DFT results

- low-cristobalite SiO2(101) carrying 4.9 single (non-geminal) silanols per nm², reaction BuSH → SBu* + H* (by S-H scission, opening one of the surface's Si-O bonds; BuSH = butanethiol), 1.63 nm² surface unit cell, gas-phase pressure of 10 Pa: transition-state theory on rev-vdW-DF2//r2SCAN+rVV10 (remark: this method missed its lab check on sticking probabilities; with estimated vibrations) log10 of the rate constant from the adsorbed state in s⁻¹ at 250 °C -4.6